Calculated properties

A Cl atom (bonded to Al, and to Ru of the surface; one of 2 alike) of intact adsorbed AlMeCl2 on clean RuAl(110) surface (adsorbed at a surface density of 1.00 × 10¹⁴ per cm²) was studied in r2SCAN on r2SCAN+rVV10 geometries (remark: at best metastable, as a reacted form is lower), where its Q_Bader of Cl (ground state) equals -0.73 e, its net Bader charge of the core-ionized chlorine atom, core-hole charge included equals -0.10 e and its extra electrons in the adsorbate's Bader volumes with the core hole relative to the ground state (overestimate of charge transfer) equals 0.51.
The reaction SiHSiH3(g) + H* → SiH2(SiH3)* (insertion in a surface bond) at a surface Ge atom next to Si on H-passivated Si(001)-(2×1) (2.36 nm² simulation cell) was studied in r2SCAN+rVV10 (remark: not checked against measurements; a structure isn't fully relaxed), where its E_rxn (product vs. separated reactants) equals -3.15 eV.
MoSi2 [No. 139] was studied in PBEsol on r2SCAN geometries, where its formation energy per atom equals -0.60 eV/atom. Experimentally, MoSi2 (I4/mmm) has a formation enthalpy of -31.48 kcal/mol (298 K).
Within transition-state theory on rev-vdW-DF2//r2SCAN+rVV10, the reaction SiMe3(NEt2) → SiMe3* + NEt2* (SiMe3(NEt2) = (diethylamino)trimethylsilane) on clean (110) surface of molybdenum (1.12 nm² slab cell, gas phase at 10 Pa) (remark: this method missed its lab check on sticking probabilities; crowded by its periodic images; with estimated vibrations) is found to have a lg(r_net / s⁻¹) per site, competing pathways excluded, T = 150 °C of 2.1, a lg(r_net / s⁻¹) per site, competing pathways excluded, T = 250 °C of 1.0, a lg(r_net / s⁻¹) per site, competing pathways excluded, T = 350 °C of 0.2 and a lg(r_net / s⁻¹) per site, competing pathways excluded, T = 450 °C of -0.4.